DFT results

| Formula | Space group | Case | Theory | Remark | Result | observed |
|---|---|---|---|---|---|---|
| AgSCO3F3 | R-3 | ultrathin sheet, 1 monolayer | r2SCAN+D3(BJ) | - | mean electron effective mass 0.82 electron masses | - |
| Rh3Bi2S2 | I213 | - | BEEF-vdW | - | density of states within about 0.4 eV of the Fermi level 0.510 states/eV per atom | - |
| Zr2NiGe2 | C2/m | palladium at the nickel position, 1 of 6 replaced | DFT (PBEsol) | - | density of states within about 0.4 eV of the Fermi level 0.523 states/eV per atom | - |
| thortveitite-type scandium pyrogermanate | - | lithium at the germanium position, x_Li = 25% | HSE06 hybrid DFT | - | calculated widest gap near the Fermi level 2.995 eV; calculated gap between filled and empty levels 2.754 eV; net spin moment of the cell 3 μB; largest spin moment on one atom 0.860 μB | - |
| marcasite-type ruthenium dinitride | - | molybdenum at the ruthenium position, 1 of 8 replaced | r2SCAN+SOC | - | substitution energy -0.57 eV | - |
| Cu3Sn | Pm-3m | (311) slab, d_slab = 10.3 Å | r2SCAN+SOC | - | density of states within about 0.2 eV of the Fermi level 0.316 states/eV per atom | - |
| FrPbSb | C2/m | (110) slab, d_slab = 8.6 Å | DFT (PBEsol) | - | electron affinity 3.23 eV | - |
| Mn2Fe4PdNi5 | P2/m | cobalt at the manganese position, 1 of 4 replaced | PET-OMat-S (machine-learned potential) | - | substitution energy -0.05 eV | - |
| Ti5Ru4Pd | P4/mmm | - | DFT (PBEsol) | - | volume 14.4 Å³ per atom | - |
| TiNbRh6In4 | I4/mmm | - | TM | - | volume 16.2 Å³ per atom | - |
| In2Al2BAs5 | R3m | - | MACE-MPA-0 (machine-learned potential) | - | shear modulus (Hill average) 24.41 GPa; Young's modulus (Hill average) 65.07 GPa; elastic constant C11 102.4 GPa; elastic constant C12 51.38 GPa; elastic constant C13 38.60 GPa; elastic constant C33 122.5 GPa | - |
| Ag2CO3 | P21/m | Se substituting for C, 12.5% Se | SCAN | - | calculated widest gap near the Fermi level 0.904 eV; calculated gap between filled and empty levels 0.904 eV | undoped Ag2CO3 (monoclinic, P21/m): band gap = 2.5 eV |
| Hf2RhAu3 | P4mm | Zr substituting for Hf (next to 6 Au and 4 Rh), 1 in 8 | HISS | - | density of states within about 0.4 eV of the Fermi level 0.311 states/eV per atom | - |
| SnGe7SeTe7 | P1 | indium at the germanium position (site 4 of 7), 1 of 14 replaced | HSE06 hybrid DFT | - | calculated gap between filled and empty levels 0.000 eV | - |
| LaCoBN | P4/nmm | (100) slab, d_slab = 9.2 Å | r2SCAN meta-GGA | - | calculated band gap 0.00 eV | - |
| bismuth selenobromide (BiSeBr) | - | sulfur at the selenium position in a sheet, 1 of 12 replaced | HSE06 hybrid DFT | doubtful | ionization potential 6.76 eV | - |